Calculated properties

Compound  System  Theory  Remark  Result
gas-phase reaction MoO2Br2 + Si(OH)(OSiH3)3 → MoO2(OH)Br + SiBr(OSiH3)3  second reactant: a molecular model of a lone silanol; surface modeled: silica  transition-state theory with Eckart tunneling on r²SCAN-D4//ωB97X-D3(BJ)  not checked against measurements  log10 k at 100 °C (high-pressure limit, k in cm³ molecule⁻¹ s⁻¹) -29.5; log10 k at 200 °C (high-pressure limit, k in cm³ molecule⁻¹ s⁻¹) -26.9; log10 k at 300 °C (high-pressure limit, k in cm³ molecule⁻¹ s⁻¹) -25.2; log10 k at 400 °C (high-pressure limit, k in cm³ molecule⁻¹ s⁻¹) -23.9
gas-phase reaction Si(CH3)3(NHSi(CH3)3) + SiH(OSiH3)3 → SiH(CH3)3 + Si(CH3)3(NHSi(OSiH3)3)  second reactant: a molecular model of a hydride; surface modeled: silica  transition-state theory with Eckart tunneling on r²SCAN-D4//ωB97X-D3(BJ)  not checked against measurements  log10 k at 100 °C (high-pressure limit, k in cm³ molecule⁻¹ s⁻¹) -35.9; log10 k at 200 °C (high-pressure limit, k in cm³ molecule⁻¹ s⁻¹) -32.1; log10 k at 300 °C (high-pressure limit, k in cm³ molecule⁻¹ s⁻¹) -29.6; log10 k at 400 °C (high-pressure limit, k in cm³ molecule⁻¹ s⁻¹) -27.8
gas-phase addition Nb((CH3)3CN)(N(CH3)2)3 + SiH4 → NbH(SiH3NC(CH3)3)(N(CH3)2)3  -  transition-state theory with Eckart tunneling on r²SCAN-D4//ωB97X-D3(BJ)  not checked against measurements; may be far slower at low pressure  log10 k at 100 °C (high-pressure limit, k in cm³ molecule⁻¹ s⁻¹) -21.7; log10 k at 200 °C (high-pressure limit, k in cm³ molecule⁻¹ s⁻¹) -20.1; log10 k at 300 °C (high-pressure limit, k in cm³ molecule⁻¹ s⁻¹) -19.1; log10 k at 400 °C (high-pressure limit, k in cm³ molecule⁻¹ s⁻¹) -18.3
gas-phase silylation Ti(N(CH3)2)2Cl2 + SiH4 → Ti(N(CH3)2)(SiH3)Cl2 + HN(CH3)2  -  transition-state theory with Eckart tunneling on PBE0-D3(BJ)//ωB97X-D3(BJ)  not checked against measurements  log10 k at 100 °C (high-pressure limit, k in cm³ molecule⁻¹ s⁻¹) -31.1; log10 k at 200 °C (high-pressure limit, k in cm³ molecule⁻¹ s⁻¹) -27.4; log10 k at 300 °C (high-pressure limit, k in cm³ molecule⁻¹ s⁻¹) -25.0; log10 k at 400 °C (high-pressure limit, k in cm³ molecule⁻¹ s⁻¹) -23.2
gas-phase reaction HfCpCl3 + Si(OH)(OSiH3)3 → Hf(OSi(OSiH3)3)CpCl2 + HCl  second reactant: a molecular model of a lone silanol; surface modeled: silica  transition-state theory with Eckart tunneling on ωB97M-V//ωB97X-D3(BJ)  not checked against measurements; overstated, as the saddle lies below the reactants  log10 k at 100 °C (high-pressure limit, k in cm³ molecule⁻¹ s⁻¹) -16.9; log10 k at 200 °C (high-pressure limit, k in cm³ molecule⁻¹ s⁻¹) -17.1; log10 k at 300 °C (high-pressure limit, k in cm³ molecule⁻¹ s⁻¹) -17.2; log10 k at 400 °C (high-pressure limit, k in cm³ molecule⁻¹ s⁻¹) -17.3
vapor-phase SiH4 addition to MoO2I2 producing Mo(SiH3O)(OH)I2  -  transition-state theory with Eckart tunneling on r²SCAN-D4//ωB97X-D3(BJ)  not checked against measurements; needs a change of spin, so may be far slower; may be far slower at low pressure; a path in another spin may be far faster  log10 k (k in cm³ molecule⁻¹ s⁻¹, 100 °C, singlet path, high-pressure limit) -35.1; log10 k (k in cm³ molecule⁻¹ s⁻¹, 200 °C, singlet path, high-pressure limit) -30.8; log10 k (k in cm³ molecule⁻¹ s⁻¹, 300 °C, singlet path, high-pressure limit) -27.8; log10 k (k in cm³ molecule⁻¹ s⁻¹, 400 °C, singlet path, high-pressure limit) -25.7
the gas-phase oxidative addition Mo(CO)5 + SiH2Cl2 → MoH(SiHCl2)(CO)5  -  transition-state theory with Eckart tunneling on PW6B95-D3(BJ)//ωB97X-D3(BJ) (ωB97X-V for some structures)  the same calculation in ωB97M-V missed its lab check on rates; in ωB97M-V at 300 °C it's limited by collisions, so only an upper bound; overstated, as the saddle lies below the reactants; may be far slower at low pressure; another path may be far faster  log10 k at 100 °C (high-pressure limit, k in cm³ molecule⁻¹ s⁻¹) -9.6; log10 k at 200 °C (high-pressure limit, k in cm³ molecule⁻¹ s⁻¹) -9.5; log10 k at 300 °C (high-pressure limit, k in cm³ molecule⁻¹ s⁻¹) -9.7; log10 k at 400 °C (high-pressure limit, k in cm³ molecule⁻¹ s⁻¹) -10.1
gas-phase reaction Si(OCH3)3(CH2CH2CH3) + Si(OH)2(OSiH3)2 → Si(OCH3)2(CH2CH2CH3)(OSi(OH)(OSiH3)2) + CH3OH  second reactant: a molecular model of a geminal silanol; surface modeled: silica  transition-state theory with Eckart tunneling on PW6B95-D3(BJ)//ωB97X-D3(BJ)  not checked against measurements  log10 k at 100 °C (high-pressure limit, k in cm³ molecule⁻¹ s⁻¹) -26.3; log10 k at 200 °C (high-pressure limit, k in cm³ molecule⁻¹ s⁻¹) -24.6; log10 k at 300 °C (high-pressure limit, k in cm³ molecule⁻¹ s⁻¹) -23.5; log10 k at 400 °C (high-pressure limit, k in cm³ molecule⁻¹ s⁻¹) -22.6